Calculated properties

With HSE06, we obtain for the H interstitial in BN in F-43m (charge state -1) a distance from H to B (the nearest B) of 1.18 Å, a stretching force constant between H and B (the nearest B) of 13.6 eV/Å², a distance from H to B (the 2nd to 4th nearest B) of 1.57 Å, a stretching force constant between H and B (the 2nd to 4th nearest B) of -0.4 eV/Å², a distance from H to N (the 3 nearest N) of 1.86 Å and a stretching force constant between H and N (the 3 nearest N) of 7.6 eV/Å².